{"compound": "freestanding (010)-oriented monoclinic ZrO₂ (P21/c) thin film with a thickness of 6 cation layers", "system": "2×1 surface cell, no adsorbates", "method": "r2SCAN on r2SCAN+rVV10 geometries", "remark": "not checked against measurements", "E_surf (mean of both faces) [J/m²]": 1.39, "energy with respect to the bulk monoclinic (P21/c) phase [meV per cation]": 386.7, "abs(E_vac(top face) − E_vac(bottom face)) [eV]": 0.00}
{"compound": "freestanding (-101)-oriented monoclinic Hf₀.₅Zr₀.₅O₂ (P21/c) thin film with a thickness of 8 cation layers", "system": "layered Hf/Zr ordering, 1 adsorbed HCl per face, 35 Å² surface cell", "method": "LDA on r2SCAN+rVV10 geometries", "remark": "not checked against measurements", "E_surf (mean of both faces, relative to the crystal and free HCl at 0 K) [J/m²]": 0.58, "energy above the monoclinic bulk (space group P21/c), with HCl referenced to the free molecule at 0 K [meV per cation]": 158.7, "E_ads per HCl on the clean slab (negative if exothermic) [eV]": -2.182}
{"compound": "unsupported 6-cation-layer HfO₂ (001) slab cleaved from the tetragonal P42/nmc phase", "system": "2 adsorbed NH₃ per face per 25 Å² surface unit cell, indices based on a 3.6 × 3.6 × 5.2 Å unit cell", "method": "r2SCAN+rVV10", "remark": "not checked against measurements; it may have no barrier to the lower form; only metastable", "E_surf (mean of both faces, relative to the crystal and free NH3 at 0 K) [J/m²]": 0.59, "energy above the monoclinic bulk (space group P21/c), with NH₃ referenced to the free molecule at 0 K [meV per cation]": 283.3, "E_ads per NH₃ on the clean slab (negative if exothermic) [eV]": -0.941, "ΔE above the lowest-energy configuration found for the same film [meV per cation]": 108}